Calculated properties

Compound & Method & Eckart tunneling factor at the highest transition state (100 °C) & Eckart tunneling factor at the highest transition state (200 °C) & Eckart tunneling factor at the highest transition state (300 °C) & Eckart tunneling factor at the highest transition state (400 °C) \\
\hline
the gas-phase protolysis Ti(N(CH3)2)3Cp + HI → Ti(N(CH3)2)2CpI + HN(CH3)2 & ωB97M-V//ωB97X-D3(BJ) & 1 & 1 & 1 & 1 \\
gas-phase addition of HF to MoOCl₄ to form Mo(OH)Cl₄F & ωB97M-V//ωB97X-D3(BJ) & 1.9 & 1.5 & 1.3 & 1.2 \\
the gas-phase abstraction Ta(CH3)3Cl2 + NH2 → Ta(CH2)(CH3)2Cl2 + NH3 & ωB97M-V//ωB97X-D3(BJ) & 2.3 & 1.7 & 1.4 & 1.3 \\
the gas-phase ligand exchange GeH2Cl2 + BH3 → GeH3Cl + BH2Cl & ωB97M-V//ωB97X-D3(BJ) & 1 & 1 & 1 & 1 \\